r2SCAN on HSE06 geometries run on HfSiO₄ (space group I4₁/amd), substitutional nitrogen on the oxygen site, charge state +3, total spin 1, approximate point group C1 (remark: this charge is never the stable one; a lower, rearranged state exists) finished: sum of Hf atomic spin populations = 0.02 electrons, sum of N atomic spin populations = 1.48 electrons, sum of O atomic spin populations = 0.49 electrons, sum of Si atomic spin populations = 0.02 electrons
RPBE run on individual Cu ad-atom on Cu(111) whose topmost layer has one in four atoms replaced by Si (remark: the same calculation in r2SCAN+rVV10 missed its lab check on metal adatoms; the added element's arrangement is assumed) finished: adsorption energy relative to the free atom (negative = bound) = -2.310 eV
DFT-PBEsol run on the Σ59 (7-13)[11-2] symmetric tilt grain boundary in CsCl-type RhAl (remark: not checked against measurements) finished: work of separation = 3.36 J m-2
r2SCAN + Kubo-Greenwood on PBEsol geometries run on Al (space group Fm3̄m), N atoms dispersed at random in the lattice interstices, defect-to-lattice-site ratio 5.8:100, frozen ions, orientationally averaged (remark: not checked against measurements) finished: ρ_res = 21.2 μΩ·cm, ratio of residual resistivity ρ0 to defect content = 3.7 μΩ cm per % of sites
DD-PBE0 on HSE06 geometries run on InGaZnO₄ (space group P2/m), substitutional silver on the gallium site, Ga and Zn ordered in rows, charge +1, spin 1/2, about Cs symmetry, nucleus: O with 1 Ag at 1.97 Å and 3 In at 2.23 to 2.37 Å, 3.09 Å from the atom with the most spin finished: isotropic hyperfine parameter a for ¹⁷O = -3.38 MHz, anisotropic part b of the ¹⁷O hyperfine interaction (A∥ = a_iso + 2b) = -5.26 MHz, ¹⁷O NQCC = -8.01 MHz, net unpaired spin inside the atomic Voronoi polyhedron = 0.003 electrons
r2SCAN-D4//ωB97X-D3(BJ) run on the reactant complex of the gas-phase addition MoO2I2 + N2H4 → MoO(NH2NH)(OH)I2, singlet (remark: not checked against measurements) finished: enthalpy relative to the separated reactants at 298 K = -78.5 kJ/mol
HISS run on GaP, pair made of substitutional zinc on the gallium site and substitutional oxygen on the phosphorus site, overall spin moment 1 μB when the defect charge is -1, 0 μB when it is -2 (remark: one charge is never the lowest (negative U); the pair isn't bound at some charges; one vibration describes it poorly; such barriers missed their lab check, and real ones can be far lower) finished: classical electron capture barrier at charge -1 from the configuration coordinate diagram = 0.11 eV
rev-vdW-DF2 run on WH2(cyclo[CCHCHCHCH])Cp adsorbed on W(110) finished: Bader charge on the adsorbate (net) = -1.17 e, ΔΦ (after minus before adsorption) at one adsorbate per 1.78 nm² = -0.85 eV, upper end of the adsorbate's harmonic vibrational spectrum = 3162 cm⁻¹